Simulation summary

GFN1-xTB (tight binding) gives graphite (carbon) (space group P63/mmc, No. 194) (uniaxially strained by -1% along [1-100]) an energy difference ΔE with respect to the unstrained lattice of 2.897 meV atom⁻¹ and an applied uniaxial stress (σ > 0 for tension) of -10.91 GPa.

GGA-PBEsol gives GeSi10C (space group P3m1, No. 156) ((0001)-plane biaxial strain: -1%) an energy difference ΔE with respect to the unstrained lattice of 2.331 meV atom⁻¹ and a mean in-plane stress (negative in compression) of -2.053 GPa.

SCAN+rVV10 predicts that the calcium tin fluoride Ca2SnF8 (space group C2/m, No. 12) (+2.25% [010]/[001] shear strain) has an energy difference ΔE with respect to the unstrained lattice of 0.323 meV atom⁻¹ and a shear component of the stress tensor of 0.350 GPa.

rVV10 predicts that CuAu-ordered CuAlSe2 (space group P-4m2) (-1.6% uniaxial strain along [110]) has an energy difference ΔE with respect to the unstrained lattice of 0.409 meV atom⁻¹ and an applied uniaxial stress (σ > 0 for tension) of -0.377 GPa.

GGA-PBEsol gives double perovskite Ba2ScSbO6 (+2.25% biaxial strain in (001), no Poisson relaxation) an energy difference ΔE with respect to the unstrained lattice of 14.64 meV atom⁻¹ and a mean in-plane stress (negative in compression) of 7.139 GPa.

PET-OMat-S (machine-learned potential) gives BeZn4S3Te2 (space group R3m, No. 160) (+2% biaxial strain in (10-10), no Poisson relaxation) an energy difference ΔE with respect to the unstrained lattice of 7.344 meV atom⁻¹ and a mean in-plane stress (negative in compression) of 2.476 GPa.

r²SCAN predicts that the lithium scandium carbide LiScC (space group F-43m, No. 216) (uniaxial strain ∥ [111]: +2%, transverse dimensions constant) has an energy difference ΔE with respect to the unstrained lattice of 2.315 meV atom⁻¹ and an applied uniaxial stress (σ > 0 for tension) of 3.248 GPa.

LDA predicts that Al2BP2As (space group I-4m2, No. 119) ((001)-plane biaxial strain: -1.6%) has an energy difference ΔE with respect to the unstrained lattice of 5.101 meV atom⁻¹ and a mean in-plane stress (negative in compression) of -2.863 GPa.

SevenNet-0 (machine-learned potential) predicts that intermetallic HfTiRu2 (space group Fm-3m, No. 225) ((001)-plane biaxial strain: +1.2%) has an energy difference ΔE with respect to the unstrained lattice of 2.665 meV atom⁻¹ and a mean in-plane stress (negative in compression) of 2.241 GPa.

Stillinger-Weber (force field) gives wurtzite zinc telluride (uniaxially strained by -1.5% along [11-20]) an energy difference ΔE with respect to the unstrained lattice of 1.087 meV atom⁻¹ and an applied uniaxial stress (σ > 0 for tension) of -0.810 GPa.

Stillinger-Weber (force field) gives zinc-blende GaN (space group F-43m) (+3% biaxial strain in the (110) plane, other dimensions held) an energy difference ΔE with respect to the unstrained lattice of 30.41 meV atom⁻¹ and a mean in-plane stress (negative in compression) of 13.47 GPa.

GGA-PBEsol gives Al4PAs2Sb (space group I-42m, No. 121) (uniaxially strained by +1% along [100]) an energy difference ΔE with respect to the unstrained lattice of 0.500 meV atom⁻¹ and an applied uniaxial stress (σ > 0 for tension) of 0.703 GPa.

AM05 gives Mg2Zn3S3Te2 (space group R3m) (+1% uniaxial strain along [1-100]) an energy difference ΔE with respect to the unstrained lattice of 0.469 meV atom⁻¹ and an applied uniaxial stress (σ > 0 for tension) of 0.609 GPa.

PET-OMat-S (machine-learned potential) gives NiAs-type PtSn (space group P63/mmc) (-0.75% biaxial strain in the (0001) plane) an energy difference ΔE with respect to the unstrained lattice of 1.418 meV atom⁻¹ and a mean in-plane stress (negative in compression) of -1.464 GPa.

GGA-PBEsol predicts that the barium calcium selenide Ba3CaSe4 (space group P4/mmm, No. 123) (uniaxial strain ∥ [110]: -4.5%, transverse dimensions constant) has an energy difference ΔE with respect to the unstrained lattice of 24.60 meV atom⁻¹ and an applied uniaxial stress (σ > 0 for tension) of -5.859 GPa.

PET-OMAD-S (machine-learned potential) gives intermetallic Sc2MoAl2Ga (space group C2/m, No. 12) (+5.4% [010]/[100] shear strain) an energy difference ΔE with respect to the unstrained lattice of 11.21 meV atom⁻¹ and a shear component of the stress tensor of 3.924 GPa.